DFT-HSE06 predicts that a sheet of W2MoS3Se3 (Cm) (1 layer) (remark: doubtful) has an ionisation energy of 5.7 eV.

PBE+D3(BJ) gives monoclinic MgZnBr4 (C2/m) a lattice parameter along the a axis of 12.71 Å, a b-axis lattice constant of 3.777 Å, a c-axis lattice parameter of 6.545 Å, a density of 4.392 g/cm3, an average nearest-neighbor distance ⟨d_NN⟩ of 2.639 Å and a β (conventional cell) of 99.81 deg.

DFT (LDA) predicts that a neutral interstitial C atom (C_i) in body-centered cubic Li (54-atom cell) has a density of states within about 0.4 eV of the Fermi energy of 0.472 states/eV per atom.

optB88-vdW gives a sheet of PdTaNbS6 (Cm) (2 layers) a density of states within about 0.2 eV of the Fermi energy of 0.162 states/eV per atom.

DFT-PBE gives a neutral O-site vacancy (VO) in t-HfO2 (under +1% of biaxial strain in the (001) plane, 24-atom cell, Hf-rich) a formation enthalpy of 0.9 eV.

DFT-PBE predicts that a (10-10) slab of trigonal Rb2SnF6 (P-3m1) (16.1 Å film) has an average nearest-neighbor distance ⟨d_NN⟩ of 2.223 Å, a slab thickness between the outermost nuclei of 14.13 Å and a minimum nearest-neighbour distance of 1.993 Å.

DFT-PBE gives cubic Ga4As3P (P-43m) a density of 4.830 g/cm3, an average nearest-neighbor distance ⟨d_NN⟩ of 2.438 Å, a lattice parameter along the a axis of 5.686 Å, an average nearest-neighbor distance around As (CN = 4) of 2.478 Å and an average nearest-neighbor distance around P (CN = 4) of 2.415 Å.

DFT-PBE gives a (10-10) slab of trigonal Pt2Al3 (P-3m1) (11.0 Å film) an E_surf of 1.8 J/m2.

DFT-PBE gives MgSnO3 (R32) a calculated energy band gap of 2.4 eV. When MgSnO3 (phase not stated) is measured, the optical gap is 3.38 eV (film, direct allowed, spray-deposited from 1:1 Mg:Sn solution, annealed at 500 C, Tauc plot).

SCC-DFTB (tight binding) gives a neutral Ag vacancy (VAg) (site 1 of 2) in 4H-Ag (36-atom cell) a density of states within about 0.4 eV of the Fermi energy of 0.353 states/eV per atom.

DFT-PBE gives a (001) slab of gamma-SnF2 (P41212) (6.2 Å film) an E_vac − E_CBM of 2.9 eV.

PBE+D3(BJ) predicts that a 2D form of rhombohedral MoSeTe (R3m) (2 layers) (remark: doubtful) has an E_vac − E_CBM of 4.6 eV.